{"formula": "zinc-blende GaAs", "case": "substitutional Te on the As site (Te_As), charge +1, atom: As with 4 Ga at 2.43 to 2.46 Å, 4.1 Å from the defect", "xc": "HSE06 ΔSCF on r2SCAN geometries", "remark": "such values missed their lab check; one k-point can split like atoms by about 0.3 eV", "EB(As 3d) − EB(As 3d, perfect crystal) [eV]": 0.28}
{"formula": "PtSSe (Se-Pt-S from the top) on SnS2 in the AbC AbC stacking", "case": "stacking sequence read from the bottom up, capital letters denote anions, lattice-matched by strain", "xc": "optB86b-vdW", "remark": "not checked against measurements", "electrostatic potential difference (vacuum above minus vacuum below) [mV]": 559.2, "interlayer shear phonon frequency with the layers treated as rigid [1/cm]": 22.9, "wavenumber of the rigid-layer breathing mode [1/cm]": 28.7}
{"formula": "clean (111) surface of rhodium", "case": "O atom (in CH2O; bonded to C, and to 2 Rh of the surface) of the adsorbed product of the step OMe* → H2C=O* + H* (earlier: OMe is adsorbed alone), surface concentration Γ = 1.01 nm⁻²", "xc": "r2SCAN ΔSCF on r2SCAN+rVV10 geometries", "remark": "the product may have lower forms", "O 1s core-level binding energy (CLBE, Fermi-level reference, aligned to one measured peak) [eV]": 530.46}
{"formula": "alpha-quartz SiO2", "sg": "P3221", "case": "C on Si's site next to a vacancy of O, net spin 1 μB at charge +1 and 0 μB at charge 0, in a metastable form at charge +1", "xc": "DFT-HSE06", "remark": "one charge is never the lowest (negative U); one vibration describes it poorly; such barriers missed their lab check, and real ones can be far lower", "classical hole capture barrier at charge 0 from the configuration coordinate diagram [eV]": 0.00, "Marcus hole-capture barrier, q = 0 [eV]": 0.00}
{"formula": "a-In–Ga–Zn–O with cation ratio In:Ga:Zn = 1:4:1", "case": "Ga atom (with a share of the trapped electrons; neighbours O at 1.91, 1.93 and 1.97 Å; nearest metal Zn at 2.56 Å; 3.16 Å from the defect) at interstitial H (charge -1; as a hydroxyl; nearest metals Ga at 2.4 Å, Ga at 2.6 Å, Zn at 2.7 Å, Ga at 2.8 Å and In at 3.0 Å)", "xc": "LAK on r2SCAN geometries", "remark": "such values missed their lab check; a learned potential made the glass; it may ionize in a larger cell; metals trap two of the electrons, and in HSE06 such forms are almost never as stable as charge +1", "C_Q (e²qQ/h) of ⁷¹Ga [MHz]": -17.9, "ηQ": 0.33}
{"formula": "InF3(01-12)", "case": "ligand transfer F* + AlCl2(CH3) → Cl* + AlFCl(CH3), which hands Cl to a top In atom (originally bonded to 6 F), 1.17 nm² cell", "xc": "HSE06-D3(BJ)//r2SCAN+rVV10", "remark": "not checked against measurements; the path is probably at a poor site", "ΔEr from isolated reactants to desorbed products [eV]": -0.61, "reaction energy from the separated reactants to the adsorbed products, before desorption [eV]": -1.94, "energy of the desorbed gaseous product relative to its adsorbed state [eV]": 1.33}
{"formula": "bare Mo(110)", "case": "band of the rock of CH3 bonded to Mo and Si (the 2nd highest in wavenumber of 3 such; 2 modes per cell) at the reacting site before the step Cl* + SiMe3* → SiMe3Cl (earlier: SiMe3Cl dissociates at its bond to Cl), 1.1 nm² cell", "xc": "rev-vdW-DF2", "remark": "not checked against measurements", "out-of-plane IR intensity per cell [km/mol]": 0.3}
{"formula": "the aqueous cleavage of the Ge-O bond of Ge(OH)3-OH by HF with H3O⁺", "case": "3 further explicit waters, etchant at 1 mol/L, its parts already together, associative path", "xc": "PBE0-D3(BJ)/SMD//B3LYP-D4", "remark": "this method missed its lab check; the change with temperature is unreliable", "common logarithm of the transition-state theory (TST) rate per bond per second with 1 molar pre-associated etchant at 80 °C": 5.9}
{"formula": "diamond cubic Si", "case": "Te–Au complex (Te_Si–Au_Si), charge +1, spin 1, about C3v symmetry, nucleus: Si with 4 Si at 2.34 to 2.36 Å, 3.86 Å from the atom with the most spin, mean of 6 alike", "xc": "DFT-HSE06", "remark": "the ground state is unsure; the isotropic part lacks core polarization", "smallest-magnitude principal value of the ²⁹Si hyperfine tensor [MHz]": -4.17, "intermediate-magnitude principal value of the ²⁹Si hyperfine tensor [MHz]": -4.49, "largest-magnitude principal value of the ²⁹Si hyperfine tensor [MHz]": -10.8}
{"formula": "bixbyite In2O3", "sg": "Ia-3", "case": "N–Ga complex (N_O–Ga_In), charge +3, spin 1, on the In site with 6 O at a mean 2.19 Å, about C1 symmetry, nucleus: In with 6 O at 2.09 to 2.48 Å, 3.36 Å from the atom with the most spin", "xc": "PBEsol on HSE06 geometries", "remark": "the ground state is unsure; the isotropic part lacks core polarization", "¹¹⁵In isotropic hyperfine constant [MHz]": 12.4, "anisotropic ¹¹⁵In hyperfine interaction constant b (A∥ = a + 2b) [MHz]": 3.37}
{"formula": "V_O near the SiO2/Si0.75Ge0.25(001) interface, Si0.75Ge0.25 strained to Si", "case": "5.7 Å into the amorphous SiO2 from interface 1, total charge 0, reaction: Si-Si + HCl → Si-Cl + H-Si", "xc": "RPBE + transition-state theory with a kT/h prefactor", "remark": "one path at one site in one model; an end point may not be fully relaxed; may include a change elsewhere in the stack; more than one step, with one saddle converged; not checked against measurements", "base-10 logarithm of the reverse rate constant (s⁻¹) including zero-point energy at 125 °C": -15.4, "base-10 logarithm of the reverse rate constant (s⁻¹) including zero-point energy at 400 °C": -3.6}
{"formula": "cubic BN", "case": "substitutional Cl on the N site (Cl_N), neutral charge state", "xc": "DFT-r2SCAN", "Cl displacement from the ideal lattice site [angstrom]": 0.02}
{"formula": "H2/TiN(111) (Ti-terminated, clean)", "case": "coverage 1.08 × 10¹⁴ cm⁻², molecular state", "xc": "r2SCAN+rVV10", "remark": "the slab's magnetism is unchecked; the slab's magnetism is probably much exaggerated; at best metastable, as a reacted form is lower in r2SCAN+rVV10", "shortest H-Ti bond length between adsorbate and surface [angstrom]": 1.88, "maximum adsorption-induced H–H bond length change [angstrom]": 0.119}
{"formula": "Ge(100)-(2×1), with one OH and one H on each dimer, and every OH on the same side of the row", "case": "W atom (in F5W; bonded to 5 F, and to O of the surface) of the adsorbed product of the step O-H* + WF6 → O-WF5* + HF, coverage 0.78 per nm²", "xc": "HSE06 ΔSCF on r2SCAN+rVV10 geometries", "remark": "its lab check passed, but had no case like this; its calibration, in a metal, may not carry over; the product may have lower forms; less sure, as electrons probably drifted into a level that the hole pulls down; functionals disagree widely; less sure for a transition metal in a compound", "W 4f7/2 binding energy (referenced to the vacuum level of the adsorbate-free surface, calibrated to one measured line) [eV]": 41.27}
{"formula": "Rh in place of one Si atom 0.6 Å below the Co/Si-terminated CoSi(100) surface", "xc": "BEEF-vdW on rescaled rev-vdW-DF2 geometries", "remark": "the same calculation in rev-vdW-DF2 missed its lab check on pure metals", "E_seg (vs. equivalent site 4.4 Å deep, negative when this site is preferred) [eV]": -0.61}
{"formula": "a-In–Ga–Zn–O with cation ratio In:Ga:Zn = 2:1:1", "case": "Ga atom (bonded to 5 O at 1.83 to 2.19 Å), defect-free, melt-quenched sample 8", "xc": "r2SCAN with semicore states", "remark": "such values missed their lab check; a learned potential made the glass", "C_Q (e²qQ/h) of ⁷¹Ga [MHz]": -21.4}